First-principles data

A surface Rh atom (bonded to 9 Rh, and to Cl of the adsorbate; level with the adsorbate-free surface's top heavy atom; one of 4 alike) beside reacted NbCl5 (split into Cl4Nb (on Rh) and Cl (on Rh)) on adsorbate-free Rh (111) facet (at a coverage of 1.01/nm²) was studied in r2SCAN+rVV10 (remark: other products may be lower), where its min. Rh-Rh bond distance equals 2.63 Å, its longest Rh–Rh bond length equals 2.76 Å and its d(Rh–Cl_ads) equals 2.43 Å.